hydroxyl-terminated wurtzite ZnO(0001) with bridging OH at a surface density of 5.6 nm⁻², surface O atom (bonded to Zn, and to Hf of the adsorbate; 0.6 Å above the adsorbate-free surface's top heavy atom) beside the adsorbed product of the step O-H* + Hf(NMe2)4 → O-Hf(NMe2)3* + HNMe2, adsorbed at an areal density of 0.92/nm² / r2SCAN+rVV10 (remark: the slab has an unscreened polarization field; the product may have lower forms) / bond length O-Zn 1.93 Å / bond length O-Hf (to the adsorbate) 1.90 Å